Simulation summary

formula, space group, system, theory, remark, work function [eV]
Bi4Sb2SeTe8, -, "v(Bi)^0 (next to 2 Se and 4 Te) in a sheet, 30-atom cell", r2SCAN meta-GGA, "doubtful: the cell, or its vacuum, may be too small for this result", 5.4
orthorhombic Pd3Se (110), "Cmcm, no. 63", 9.1 Å film, HSE06 hybrid DFT, -, 5.2